First-principles data

Formula	Case	Functional	Remark	Result
OH⁻-induced Si–H bond rupture in Si(SiH₃)(OH)₂-H (a molecular model of silicon) in aqueous media	1 M etchant, 3 more waters treated explicitly, associative channel	DLPNO-CCSD(T)/CBS//B3LYP-D4 plus ωB97M-V/SMD solvation	this method missed its lab check	Gibbs energy change ΔG for forming the prereaction complex from the separated reactants at 25 °C -8.9 kJ/mol; ΔG of TS1 for Si-O bond formation at 25 °C with respect to the separate reactants 38.5 kJ/mol; free-energy difference at 25 °C (first intermediate, an adduct, minus separated reactants) 11.1 kJ/mol; Gibbs energy of the Si–H cleavage transition state (TS2) at 25 °C measured from the reactants at infinite separation 38.0 kJ/mol; free energy of intermediate 2, with the bond cleaved and a new group on the centre, relative to the isolated reactants at 25 °C 12.5 kJ/mol; free energy of the H-transfer transition state TS3 relative to the isolated reactants at 25 °C 17.2 kJ/mol
NH₃-facilitated water attack on cluster-modeled SiO₂ (SiF₃-OSiH₃) with Si-O bond rupture in an aqueous medium	1 M etchant, 3 more waters treated explicitly, associative channel	ωB97M-V/SMD//B3LYP-D4	this method missed its lab check	Gibbs energy change ΔG for forming the prereaction complex from the separated reactants at 25 °C 28.9 kJ/mol; free-energy difference at 25 °C (first intermediate, an adduct, minus separated reactants) 10.6 kJ/mol; G_rel of intermediate 2 (adduct, 25 °C, reference: reactants at infinite separation) -38.4 kJ/mol; ΔG‡ for Si-O bond formation via TS3 measured from the separated reactants at 25 °C -9.4 kJ/mol; G(INT3, adduct) − G(separated reactants) at 25 °C -14.1 kJ/mol; relative Gibbs energy of TS4 (3 H transfers, 25 °C, separated reactants taken as zero) 21.3 kJ/mol
the aqueous cleavage of the Si-N bond of Si(NH2)2F-NHSiH3 (a cluster model of silicon nitride) by HF2⁻	3 further explicit waters, etchant at 1 mol/L, associative path	PBE0-D3(BJ)/SMD//B3LYP-D4	this method missed its lab check	Gibbs energy change ΔG for forming the prereaction complex from the separated reactants at 25 °C 19.6 kJ/mol; ΔG of TS1 for Si-F bond formation at 25 °C with respect to the separate reactants 42.4 kJ/mol; free-energy difference at 25 °C (first intermediate, an adduct, minus separated reactants) -31.0 kJ/mol; ΔG(separated reactants → transition state 2) for forming the Si–F bond at 25 °C 26.0 kJ/mol; G_rel of intermediate 2 (adduct, 25 °C, reference: reactants at infinite separation) -4.7 kJ/mol; free energy of the H-transfer transition state TS3 relative to the isolated reactants at 25 °C 7.7 kJ/mol
aqueous cleavage of the Si-O bond of Si(CH2NH2)(OH)2-OSiH3 (a cluster model of a low-k film or a silane's monolayer) by water	+3 explicit H2O, pure H2O, associative	PBE0-D3(BJ)/SMD//B3LYP-D4	this method missed its lab check	Gibbs energy change ΔG for forming the prereaction complex from the separated reactants at 25 °C -27.8 kJ/mol; G(TS1) − G(separated reactants) for Si–O bond formation with H transfer at 25 °C 26.0 kJ/mol; G_rel of the intermediate (adduct, 25 °C, separated reactants as reference) -7.4 kJ/mol; Gibbs energy of the Si–O cleavage transition state (TS2) at 25 °C measured from the reactants at infinite separation 16.4 kJ/mol; free energy of the product complex with respect to the isolated reactants at 25 °C -27.6 kJ/mol
Hf-O bond-breaking step in the wet etch of HfF₃-OSi(OH)₃ (cluster model of Hf silicate) by aqueous H₂O₂ (O-O bond retained)	3 additional explicit water molecules, 1 M etchant, pathway in which the metal first binds the incoming group	ωB97M-V/SMD//B3LYP-D4	this method missed its lab check; includes the metal's uptake of water; the metal may hold too few waters; forms with a further bridge, which can be much lower, were left out	Gibbs energy change ΔG for forming the prereaction complex from the separated reactants at 25 °C -80.5 kJ/mol; ΔG of TS1 for Hf-O bond formation at 25 °C with respect to the separate reactants -55.8 kJ/mol; ΔG for forming the first intermediate, with the bond unbroken and a new non-water ligand on the metal, from the separate reactants at 25 °C -69.1 kJ/mol; G(TS2, 2 H transfers) − G(separated reactants) at 25 °C -28.5 kJ/mol; ΔG of the second intermediate vs. separated reactants (bond intact, new ligand other than H2O on the metal, 25 °C) -63.0 kJ/mol; TS3 free energy vs. free reactants (Hf-O bond rupture, 25 °C) -20.2 kJ/mol
oxidation of the Ge–Si bond in the SiGe cluster model Ge(SiH₃)F₂-SiH₃ by H₂O₂ in aqueous solution	1 M etchant, +3 explicit H2O, multi-step oxidation	LC-ωPBE-D3(BJ)/SMD//B3LYP-D4	this method missed its lab check	Gibbs energy change ΔG for forming the prereaction complex from the separated reactants at 25 °C 27.8 kJ/mol; Gibbs energy of the first transition state relative to the separated reactants (Si-O forms, Ge-Si breaks and H transfer, 25 °C) 66.4 kJ/mol; Gibbs free energy of the intermediate (bond cleaved, nothing in its place) relative to the separated reactants at 25 °C 57.8 kJ/mol; Gibbs energy of the second transition state relative to the separated reactants (Ge-O forms, O-O breaks and H transfer, 25 °C) 110.5 kJ/mol
aqueous oxidation of the Si-Si bond of SiH2(OH)-SiH2PH2 (a cluster model of phosphorus-doped silicon) by peracetic acid	1 M etchant, +3 explicit H2O, multi-step oxidation	ωB97M-V/SMD//B3LYP-D4	this method missed its lab check	Gibbs energy change ΔG for forming the prereaction complex from the separated reactants at 25 °C 16.7 kJ/mol; G_rel of the intermediate (adduct, 25 °C, separated reactants as reference) 74.2 kJ/mol; TS2 free energy at 25 °C referenced to infinitely separated reactants (Si-O bond making, Si-Si and O-O bond breaking) 83.7 kJ/mol; free energy of the product complex with respect to the isolated reactants at 25 °C -525.2 kJ/mol
the aqueous cleavage of the Ga-O bond of Ga(OH)2(H2O)-OIn(OH)2(H2O) (a cluster model of an oxide of In, Ga, Zn or Sn, such as IGZO or ITO) by HF2⁻	3 further explicit waters, etchant at 1 mol/L, a path on which the metal first binds the new group	ωB97M-V/SMD//B3LYP-D4	this method missed its lab check; includes the metal's uptake of water; the metal may hold too few waters; forms with a further bridge, which can be much lower, were left out	Gibbs energy change ΔG for forming the prereaction complex from the separated reactants at 25 °C -49.6 kJ/mol; ΔG of TS1 for Ga-F bond formation at 25 °C with respect to the separate reactants -37.5 kJ/mol; ΔG for forming the first intermediate, with the bond unbroken and a new non-water ligand on the metal, from the separate reactants at 25 °C -39.8 kJ/mol; ΔG(separated reactants → transition state 2) for forming the Ga–F bond at 25 °C -37.7 kJ/mol; ΔG of the second intermediate vs. separated reactants (bond intact, new ligand other than H2O on the metal, 25 °C) -55.1 kJ/mol; free energy of the product complex with respect to the isolated reactants at 25 °C -37.3 kJ/mol
HF₂⁻-induced Ge–Ge cleavage of Ge(GeH₃)₂(OH)-GeH₃ in water (cluster model for Ge)	3 additional explicit water molecules, 1 M etchant, direct pathway without adduct formation	ωB97M-V/SMD//B3LYP-D4	this method missed its lab check	Gibbs energy change ΔG for forming the prereaction complex from the separated reactants at 25 °C 20.1 kJ/mol; TS1 Gibbs energy minus the sum of the isolated reactant Gibbs energies (Ge-F formation, Ge-Ge scission, T = 25 °C) 119.0 kJ/mol; Gibbs free energy of the intermediate (bond cleaved, new group on the central atom) relative to the separated reactants at 25 °C 113.7 kJ/mol; G(TS2, 3 H transfers) − G(separated reactants) at 25 °C 135.3 kJ/mol; free energy of the product complex with respect to the isolated reactants at 25 °C 10.7 kJ/mol
aqueous cleavage of the Si-O bond of Si(CH2Cl)(OH)2-OSiH3 (a cluster model of a low-k film or a silane's monolayer) by F⁻	1 M etchant, 3 more waters treated explicitly, associative channel	r2SCAN-D4/SMD//B3LYP-D4	this method missed its lab check	Gibbs energy change ΔG for forming the prereaction complex from the separated reactants at 25 °C 4.3 kJ/mol; ΔG of TS1 for Si-F bond formation at 25 °C with respect to the separate reactants 33.8 kJ/mol; G_rel of the intermediate (adduct, 25 °C, separated reactants as reference) 27.9 kJ/mol; Gibbs energy of the Si–O cleavage transition state (TS2) at 25 °C measured from the reactants at infinite separation 52.4 kJ/mol; free energy of the product complex with respect to the isolated reactants at 25 °C 23.3 kJ/mol
the aqueous cleavage of the Si-N bond of Si(OH)3-NH2 (a cluster model of silicon nitride) by two HF	3 further explicit waters, etchant at 1 mol/L, its parts already together, associative path	LC-ωPBE-D3(BJ)/SMD//B3LYP-D4	this method missed its lab check	Gibbs energy change ΔG for forming the prereaction complex from the separated reactants at 25 °C -8.6 kJ/mol; G(TS1) − G(separated reactants) for Si–F bond formation with H transfer at 25 °C 2.3 kJ/mol; G_rel of the intermediate (adduct, 25 °C, separated reactants as reference) -41.2 kJ/mol; Gibbs energy of the Si–N cleavage transition state (TS2) at 25 °C measured from the reactants at infinite separation -19.2 kJ/mol; free energy of the product complex with respect to the isolated reactants at 25 °C -70.6 kJ/mol
aqueous Y-O scission with F⁻ as the etching species (YF₂(H₂O)-OY(OH)₂(H₂O) cluster for Y₂O₃)	3 additional explicit water molecules, 1 M etchant, pathway in which the metal first binds the incoming group	ωB97M-V/C-PCM//B3LYP-D4	this method missed its lab check; includes the metal's uptake of water; the metal may hold too few waters; forms with a further bridge, which can be much lower, were left out	Gibbs energy change ΔG for forming the prereaction complex from the separated reactants at 25 °C -133.5 kJ/mol; ΔG of TS1 for Y-F bond formation at 25 °C with respect to the separate reactants -110.2 kJ/mol; ΔG for forming the first intermediate, with the bond unbroken and a new non-water ligand on the metal, from the separate reactants at 25 °C -154.7 kJ/mol; G(TS2, 2 H transfers) − G(separated reactants) at 25 °C -101.3 kJ/mol; ΔG of the second intermediate vs. separated reactants (bond intact, new ligand other than H2O on the metal, 25 °C) -108.6 kJ/mol; TS3 free energy vs. free reactants (Y-O bond rupture, 25 °C) -93.6 kJ/mol
Si–O bond cleavage in SiF₃-OB(OH)₂ (a borosilicate glass cluster model) by H₃PO₄ in aqueous solution	1 M etchant, 3 more waters treated explicitly, associative channel	ωB97M-V/C-PCM//B3LYP-D4	this method missed its lab check	Gibbs energy change ΔG for forming the prereaction complex from the separated reactants at 25 °C 25.2 kJ/mol; free-energy difference at 25 °C (first intermediate, an adduct, minus separated reactants) 15.2 kJ/mol; ΔG_TS2 (Si-O bond forming + H transfer, T = 25 °C, relative to the free reactants) 28.9 kJ/mol; G_rel of intermediate 2 (adduct, 25 °C, reference: reactants at infinite separation) 5.9 kJ/mol; G(INT3, adduct) − G(separated reactants) at 25 °C 17.8 kJ/mol; Gibbs free energy of the fourth intermediate (adduct) relative to the separated reactants at 25 °C 32.0 kJ/mol
oxidation of the Ge–Si bond in the SiGe cluster model Ge(SiH₃)(OH)₂-SiH₃ by H₂O₂ in aqueous solution	1 M etchant, +2 explicit H2O, multi-step oxidation	ωB97M-V/C-PCM//B3LYP-D4	this method missed its lab check	Gibbs energy change ΔG for forming the prereaction complex from the separated reactants at 25 °C 14.2 kJ/mol; ΔG for forming the first intermediate from the separated reactants at 25 °C, prior to bond cleavage 86.2 kJ/mol; Gibbs energy of the second intermediate relative to the separated reactants (with the bond whole, 25 °C) 65.0 kJ/mol; Gibbs energy of the third transition state relative to the separated reactants (Ge-O forms, Ge-Si breaks, O-O breaks and 3 H transfers, 25 °C) 82.3 kJ/mol; free energy of the product complex with respect to the isolated reactants at 25 °C -448.9 kJ/mol
breaking of the Si-N bond by HF₂⁻(aq) in SiN_x modeled as the cluster Si(OH)₃-NHSiF₃	1 M etchant, 3 more waters treated explicitly, associative channel	ωB97M-V/SMD//B3LYP-D4	this method missed its lab check	Gibbs energy change ΔG for forming the prereaction complex from the separated reactants at 25 °C 4.9 kJ/mol; G(TS1) − G(separated reactants) for Si–F bond formation with H transfer at 25 °C 72.3 kJ/mol; free-energy difference at 25 °C (first intermediate, an adduct, minus separated reactants) 10.9 kJ/mol; G(TS2, 2 H transfers) − G(separated reactants) at 25 °C 24.7 kJ/mol; G_rel of intermediate 2 (adduct, 25 °C, reference: reactants at infinite separation) 11.4 kJ/mol; ΔG‡ of TS3 (step with 2 H transfers) with respect to the separated reactants at 25 °C 46.7 kJ/mol
aqueous-phase scission of the hafnium–oxygen bond in Hf(OH)₃-OHf(OH)₃ (a molecular model for HfO₂) by the HF₂⁻ ion	3 additional explicit water molecules, 1 M etchant, pathway in which the metal first binds the incoming group	LC-ωPBE-D3(BJ)/SMD//B3LYP-D4	this method missed its lab check; includes the metal's uptake of water; the metal may hold too few waters; forms with a further bridge, which can be much lower, were left out	Gibbs energy change ΔG for forming the prereaction complex from the separated reactants at 25 °C -48.3 kJ/mol; ΔG of TS1 for Hf-F bond formation at 25 °C with respect to the separate reactants -38.3 kJ/mol; ΔG for forming the first intermediate, with the bond unbroken and a new non-water ligand on the metal, from the separate reactants at 25 °C -110.6 kJ/mol; G(TS2, 2 H transfers) − G(separated reactants) at 25 °C -73.7 kJ/mol; ΔG of the second intermediate vs. separated reactants (bond intact, new ligand other than H2O on the metal, 25 °C) -114.3 kJ/mol; ΔG‡ for Hf-F bond formation via TS3 measured from the separated reactants at 25 °C -80.9 kJ/mol
SiH(OH)-Si + HF₂⁻ reaction in water (Si–Si cleavage, (100)-like edge of the H-capped Si10 cage)	1 M etchant, 3 more waters treated explicitly, associative channel	PBE0-D3(BJ)/SMD//B3LYP-D4	this method missed its lab check	Gibbs energy change ΔG for forming the prereaction complex from the separated reactants at 25 °C 13.6 kJ/mol; Gibbs energy change at 25 °C on going from the separated reactants to transition state 1 (Si-F formation accompanied by 2 H transfers) 59.1 kJ/mol; free-energy difference at 25 °C (first intermediate, an adduct, minus separated reactants) 42.8 kJ/mol; free energy of intermediate 2, with the bond cleaved and a new group on the centre, relative to the isolated reactants at 25 °C 42.5 kJ/mol; free energy of the H-transfer transition state TS3 relative to the isolated reactants at 25 °C 51.4 kJ/mol; free energy of the product complex with respect to the isolated reactants at 25 °C -48.9 kJ/mol
the aqueous cleavage of the In-N bond of In(OH)2(H2O)-NHIn(OH)2(H2O) (a cluster model of InN) by HCl	3 further explicit waters, etchant at 1 mol/L, its parts already together, a path on which the metal first binds the new group	ωB97M-V/C-PCM//B3LYP-D4	this method missed its lab check; includes the metal's uptake of water; the metal may hold too few waters; forms with a further bridge, which can be much lower, were left out	Gibbs energy change ΔG for forming the prereaction complex from the separated reactants at 25 °C -104.3 kJ/mol; Gibbs free energy change from the separated reactants to the bond-intact intermediate bearing a new non-water ligand on the metal center at 25 °C -122.8 kJ/mol; Gibbs energy of the In–N cleavage transition state (TS2) at 25 °C measured from the reactants at infinite separation -60.8 kJ/mol; free energy of the product complex with respect to the isolated reactants at 25 °C -106.1 kJ/mol
aqueous cleavage of the Si-O bond of Si(OH)2-O in the ring Si(OH)2O(SiH2O)3 (a cluster model of SiO2) by HF with H3O⁺	microsolvated by 3 additional H2O, c(preassociated etchant) = 1 mol/L, associative path	ωB97M-V/SMD//B3LYP-D4	this method missed its lab check	Gibbs energy change ΔG for forming the prereaction complex from the separated reactants at 25 °C 24.9 kJ/mol; Gibbs energy change at 25 °C on going from the separated reactants to transition state 1 (Si-F formation accompanied by 3 H transfers) 59.2 kJ/mol; G_rel of the intermediate (adduct, 25 °C, separated reactants as reference) 25.9 kJ/mol; Gibbs energy change from the separated reactants to transition state 2 (Si–O bond scission accompanied by 2 hydrogen transfers) at 25 °C 53.6 kJ/mol; free energy of the product complex with respect to the isolated reactants at 25 °C 16.8 kJ/mol
breaking of the Sc-O bond in a cluster model of Sc₂O₃, ScF₂(H₂O)-OSc(OH)₂(H₂O), by HF with H₃O⁺ participation in the aqueous phase	via initial addition of the incoming ligand to the metal, 1 M etchant as a preformed complex, 3 added explicit waters	ωB97M-V/SMD//B3LYP-D4	this method missed its lab check; includes the metal's uptake of water; the metal may hold too few waters; forms with a further bridge, which can be much lower, were left out	Gibbs energy change ΔG for forming the prereaction complex from the separated reactants at 25 °C -151.2 kJ/mol; ΔG of TS1 for Sc-F bond formation at 25 °C with respect to the separate reactants -142.9 kJ/mol; Gibbs free energy change from the separated reactants to the bond-intact intermediate bearing a new non-water ligand on the metal center at 25 °C -203.6 kJ/mol; Gibbs energy of the Sc–O cleavage transition state (TS2) at 25 °C measured from the reactants at infinite separation -152.7 kJ/mol; free energy of the product complex with respect to the isolated reactants at 25 °C -179.4 kJ/mol
aqueous oxidation of the Si-Si bond of SiH2-SiH2 in the ring SiH2(SiH2)4 (a cluster model of amorphous silicon) by HO2⁻	1 M etchant, +3 explicit H2O, multi-step oxidation	ωB97M-V/SMD//B3LYP-D4	this method missed its lab check	Gibbs energy change ΔG for forming the prereaction complex from the separated reactants at 25 °C 15.8 kJ/mol; ΔG of TS1 for Si-O bond formation at 25 °C with respect to the separate reactants 26.1 kJ/mol; G_rel of the intermediate (adduct, 25 °C, separated reactants as reference) 12.7 kJ/mol; ΔG(25 °C) for separated reactants → TS2 (Si–Si and O–O cleavage with Si–O formation and H transfer) 51.9 kJ/mol; free energy of the product complex with respect to the isolated reactants at 25 °C -495.0 kJ/mol
aqueous-phase H₂O₂ oxidation of the Si-H bond in Si(OH)F₂-H	1 M etchant, +3 explicit H2O, multi-step oxidation	PBE0-D3(BJ)/SMD//B3LYP-D4	this method missed its lab check	Gibbs energy change ΔG for forming the prereaction complex from the separated reactants at 25 °C 18.9 kJ/mol; G_rel of the intermediate (adduct, 25 °C, separated reactants as reference) 38.1 kJ/mol; TS2 free energy relative to the sum of the isolated reactants (H-O forms as Si-H and O-O break with H transfer, T = 25 °C) 79.9 kJ/mol; free energy of the product complex with respect to the isolated reactants at 25 °C -437.4 kJ/mol
the aqueous cleavage of the Ga-N bond of Ga(OH)2(H2O)-NHGa(OH)2(H2O) (a cluster model of GaN) by H2SO4	3 further explicit waters, etchant at 1 mol/L, its parts already together, a path on which the metal first binds the new group	LC-ωPBE-D3(BJ)/SMD//B3LYP-D4	this method missed its lab check; includes the metal's uptake of water; the metal may hold too few waters; forms with a further bridge, which can be much lower, were left out	Gibbs energy change ΔG for forming the prereaction complex from the separated reactants at 25 °C -40.4 kJ/mol; Gibbs free energy change from the separated reactants to the bond-intact intermediate bearing a new non-water ligand on the metal center at 25 °C -64.5 kJ/mol; Gibbs energy of the Ga–N cleavage transition state (TS2) at 25 °C measured from the reactants at infinite separation 3.6 kJ/mol; free energy of the product complex with respect to the isolated reactants at 25 °C -64.4 kJ/mol
aqueous-phase scission of the silicon–tin bond in Si(OH)₃-SnH₃ (a molecular model for SiGeSn) by the HF₂⁻ ion	1 M etchant, 3 more waters treated explicitly, associative channel	ωB97M-V/SMD//B3LYP-D4	this method missed its lab check	Gibbs energy change ΔG for forming the prereaction complex from the separated reactants at 25 °C 7.8 kJ/mol; ΔG of TS1 for Si-F bond formation at 25 °C with respect to the separate reactants 38.5 kJ/mol; free-energy difference at 25 °C (first intermediate, an adduct, minus separated reactants) 22.2 kJ/mol; free energy of intermediate 2, with the bond cleaved and a new group on the centre, relative to the isolated reactants at 25 °C -25.1 kJ/mol; free energy of the H-transfer transition state TS3 relative to the isolated reactants at 25 °C -15.8 kJ/mol; free energy of the product complex with respect to the isolated reactants at 25 °C -93.6 kJ/mol
aqueous cleavage of the Si-Si bond of SiH2(OH)-SiH2PH2 (a cluster model of phosphorus-doped silicon) by water	direct reaction in pure water with 3 more waters included explicitly, no intermediate adduct	r2SCAN-D4/SMD//B3LYP-D4	this method missed its lab check	Gibbs energy change ΔG for forming the prereaction complex from the separated reactants at 25 °C 13.4 kJ/mol; G_rel of TS1 (Si-O formation, Si-Si scission, H transfer, T = 25 °C, isolated reactants as zero) 100.3 kJ/mol; Gibbs free energy of the intermediate (bond cleaved, new group on the central atom) relative to the separated reactants at 25 °C 69.0 kJ/mol; ΔG of TS2 vs. separated reactants (H transfer, 25 °C) 63.0 kJ/mol; free energy of the product complex with respect to the isolated reactants at 25 °C -82.7 kJ/mol
reaction of H₃PO₄ with the SiF₂O(SiH₂O)₂ ring (a cluster representing strained SiO₂) in water that breaks the Si–O bond of SiF₂-O	1 M etchant, 3 more waters treated explicitly, associative channel	r2SCAN-D4/SMD//B3LYP-D4	this method missed its lab check	Gibbs energy change ΔG for forming the prereaction complex from the separated reactants at 25 °C 23.8 kJ/mol; free-energy difference at 25 °C (first intermediate, an adduct, minus separated reactants) 31.1 kJ/mol; ΔG of TS2 vs. separated reactants (H transfer, 25 °C) 34.8 kJ/mol; G_rel of intermediate 2 (adduct, 25 °C, reference: reactants at infinite separation) 38.7 kJ/mol; TS3 free energy vs. free reactants (Si-O bond rupture, 25 °C) 42.3 kJ/mol; free energy of the product complex with respect to the isolated reactants at 25 °C 3.1 kJ/mol
aqueous cleavage of the Si-Ge bond of Si(OSiH3)(GeH3)2-GeH3 (a cluster model of SiGe under its native oxide) by HF	1 M etchant, 3 more waters treated explicitly, associative channel	r2SCAN-D4/SMD//B3LYP-D4	this method missed its lab check	Gibbs energy change ΔG for forming the prereaction complex from the separated reactants at 25 °C 27.3 kJ/mol; Gibbs energy change at 25 °C on going from the separated reactants to transition state 1 (Si-F formation accompanied by 2 H transfers) 61.6 kJ/mol; G_rel of the intermediate (adduct, 25 °C, separated reactants as reference) 64.1 kJ/mol; Gibbs free energy of TS2 (Si–Ge bond cleavage with H transfer) relative to the separated reactants at 25 °C 80.7 kJ/mol; free energy of the product complex with respect to the isolated reactants at 25 °C -41.6 kJ/mol
the aqueous cleavage of the Ge-Si bond of GeH2(SiH3)-SiH3 (a cluster model of SiGe) by HF with acetic acid	3 further explicit waters, etchant at 1 mol/L, its parts already together, direct path with no adduct	PBE0-D3(BJ)/SMD//B3LYP-D4	this method missed its lab check	Gibbs energy change ΔG for forming the prereaction complex from the separated reactants at 25 °C 26.8 kJ/mol; ΔG‡ relative to separated reactants (Ge–F forming, Ge–Si breaking, 4 H transfers, 25 °C) 167.2 kJ/mol; free energy of the product complex with respect to the isolated reactants at 25 °C 38.9 kJ/mol
aqueous cleavage of the Si-O bond of Si(OH)3-OB(OH)3⁻ (a cluster model of borosilicate glass) by water (helped by H3PO4)	1 M etchant, 3 more waters treated explicitly, associative channel	LC-ωPBE-D3(BJ)/SMD//B3LYP-D4	this method missed its lab check	Gibbs energy change ΔG for forming the prereaction complex from the separated reactants at 25 °C -17.8 kJ/mol; G(TS1) − G(separated reactants) for Si–O bond formation with H transfer at 25 °C 45.5 kJ/mol; free-energy difference at 25 °C (first intermediate, an adduct, minus separated reactants) 44.0 kJ/mol; G(TS2, 2 H transfers) − G(separated reactants) at 25 °C 54.3 kJ/mol; G_rel of intermediate 2 (adduct, 25 °C, reference: reactants at infinite separation) 38.3 kJ/mol; TS3 free energy vs. free reactants (Si-O bond rupture, 25 °C) 42.3 kJ/mol
aqueous H₂O₂ oxidation of the Si–H bond in the SiGe model cluster SiH(GeH₃)F–H	1 M etchant, +3 explicit H2O, multi-step oxidation	r2SCAN-D4/SMD//B3LYP-D4	this method missed its lab check	Gibbs energy change ΔG for forming the prereaction complex from the separated reactants at 25 °C 22.4 kJ/mol; G_rel of the intermediate (adduct, 25 °C, separated reactants as reference) 29.3 kJ/mol; ΔG(TS2) vs. separated reactants (H–O forming, Si–H and O–O breaking, 25 °C) 60.5 kJ/mol; free energy of the product complex with respect to the isolated reactants at 25 °C -426.6 kJ/mol
the aqueous cleavage of the Si-H bond of Si(OSiH3)3-H (a cluster model of silicon's native oxide) by HF	3 further explicit waters, etchant at 1 mol/L, associative path	ωB97M-V/C-PCM//B3LYP-D4	this method missed its lab check	Gibbs energy change ΔG for forming the prereaction complex from the separated reactants at 25 °C 37.9 kJ/mol; G(TS1) − G(separated reactants) for Si–F bond formation with H transfer at 25 °C 70.6 kJ/mol; G_rel of the intermediate (adduct, 25 °C, separated reactants as reference) 62.5 kJ/mol; G(TS2) − G(separated reactants) for Si–H cleavage with 2 H transfers at 25 °C 91.8 kJ/mol; free energy of the product complex with respect to the isolated reactants at 25 °C -73.5 kJ/mol
water-induced Si–O bond scission in aqueous Si(OSiH₃)(OH)F-OSiH₃ (a molecular model of SiO₂)	+3 explicit H2O, pure H2O, associative	ωB97M-V/SMD//B3LYP-D4	this method missed its lab check	Gibbs energy change ΔG for forming the prereaction complex from the separated reactants at 25 °C 11.5 kJ/mol; ΔG of TS1 for Si-O bond formation at 25 °C with respect to the separate reactants 35.2 kJ/mol; free-energy difference at 25 °C (first intermediate, an adduct, minus separated reactants) 30.3 kJ/mol; G(TS2, 3 H transfers) − G(separated reactants) at 25 °C 58.2 kJ/mol; G_rel of intermediate 2 (adduct, 25 °C, reference: reactants at infinite separation) 47.7 kJ/mol; TS3 free energy vs. free reactants (Si-O bond rupture, 25 °C) 51.1 kJ/mol